According to r²SCAN on r²SCAN+rVV10 geometries, a surface Al atom (bonded to 3 N, and to F of the adsorbate; level with the adsorbate-free surface's top heavy atom; Al-N 1.82 to 2.05 Å, Al-adsorbate F 1.76 Å) beside intact adsorbed WF6 on bare AlN(10-10) surface (coverage 1.08 × 10¹⁴ cm⁻²) (remark: partly dissociated, with a bond stretched by over 18%; at best metastable, as a reacted form is lower) has a ground-state QTAIM charge of Al of 2.43 e and an Al Bader charge (core-hole state, incl. hole charge) of 2.72 e.
At the DFT-PBEsol level, the polar Pca2₁ phase of Hf<sub>0.5</sub>Zr<sub>0.5</sub>O<sub>2</sub> with 12.5 cat.% La and compensating vacancies on 3.12% of O sites (zero pressure, single Hf<sub>14</sub>Zr<sub>14</sub>La<sub>4</sub>O<sub>62</sub> SQS realization, lowest switching path found with all atoms free to move independently, 32 f.u.) (remark: not checked against measurements) shows an energy barrier for polarization reversal of 70.5 meV per formula unit.
At the r²SCAN with semicore states level, an O atom (bonded to 2 In and 1 Ga at 1.91 to 2.09 Å) in amorphous In-Ga-O with In:Ga = 1:5 (sample 2, generated by quenching, no defect introduced) (remark: such values missed their lab check; a learned potential made the glass) shows a ¹⁷O quadrupolar coupling constant C_Q of 5.41 MHz.
According to LAK on r²SCAN geometries, an In atom (neighbours O at 2.09, 2.09, 2.20, 2.21, 2.24 and 2.33 Å; nearest metal Ga at 3.07 Å; 4.95 Å from the defect) at an O vacancy (charge +1; the missing O was bonded to 1 Ga and 2 Zn; nearest metals Zn at 1.6 Å, Ga at 1.8 Å, Zn at 2.4 Å, Zn at 2.6 Å and Ga at 2.8 Å) in amorphous In-Ga-Zn oxide (In:Ga:Zn = 1:3:6) (remark: a learned potential made the glass; this form is never the stable one in HSE06) has a N<sub>s</sub>↑ − N<sub>s</sub>↓ in the atom's PAW sphere of 0.001 electrons, a l = 1 projected spin population in the atom's PAW augmentation sphere of 0.001 electrons and a d-orbital spin population in the atom's PAW sphere of 0.001 electrons.
According to DFT (r2SCAN), ZnO, layered hexagonal, buckling suppressed by constraint, Sr dopant on 8.33% of cation sites (fully relaxed, single Zn<sub>44</sub>Sr<sub>4</sub>O<sub>48</sub> SQS) (remark: not checked against measurements) has a relative energy (wurtzite phase = 0) of 127.7 meV per formula unit.
At the r²SCAN+rVV10//rev-vdW-DF2 level, WOI<sub>2</sub>* → WI<sub>2</sub>* + O* on W(110) (remark: the same calculation in rev-vdW-DF2 missed its lab check; further bonds break past the saddle) shows an energy barrier for the surface reaction from the adsorbed initial state of 0.66 eV.
According to hybrid DFT (HSE06), Ti on In's site next to a vacancy of In in bixbyite In2O3 (space group Ia-3) (charge -1, spin 1/2, on the In site with 6 O at a mean 2.18 Å and the In site with 6 O at a mean 2.19 Å, about C1 symmetry, nucleus: O with 4 In at 2.17 to 2.25 Å, 2.72 Å from the atom with the most spin) (remark: this charge is never the stable one) has a local p-channel spin population (PAW-sphere projection) of 0.044 electrons.
According to DFT (r2SCAN), NiSi (space group Pnma, orthorhombic) (MnP prototype, b < a < c setting, [101] tensile loading, other stresses relaxed to zero) has a smallest Christoffel matrix eigenvalue ρv² over all directions at 3.8% tensile strain of 9.7 GPa.
At the DFT-PBEsol level, wurtzite Al<sub>0.67</sub>Sc<sub>0.33</sub>N with 16.7% Ga on the cation sublattice ((0001) layer biaxially strained by +1%, one Al<sub>24</sub>Sc<sub>16</sub>Ga<sub>8</sub>N<sub>48</sub> quasirandom cell, no configurational averaging) (remark: not checked against measurements) shows an ε<sub>⊥</sub>(0) relative to c at fixed strain of 10.46 and a static dielectric tensor component ε<sub>33</sub> at fixed strain of 14.95.
At the B2GP-PLYP-D3(BJ)//ωB97X-D3(BJ) level, the gas-phase dissociation Al(CH2SiMe3)Cl2 → Al(CH2SiMe3)Cl + Cl (remark: not checked against measurements) shows a BDE(0 K) of 5.04 eV.
According to HSE06 at r²SCAN's lattice, Al<sub>Si</sub>–B<sub>Si</sub> in 4H-CSi (4H polytype, charge -1, Cs symmetry, local vibrational mode: the 3rd highest of 3, mostly of atoms other than the defect's B, in a phonon gap) (remark: its lab check passed, but had no case like this) has a mode frequency (harmonic) of 705 cm⁻¹.
According to PBE0-D3(BJ)//ωB97X-D3(BJ), the gas-phase dissociative electron attachment e⁻ + Ti(MeCp)F3 → Ti(MeCp)F2⁻ + F (remark: not checked against measurements; a ground state's spin is unsure) has a 0 K thermochemical threshold energy of 4.67 eV.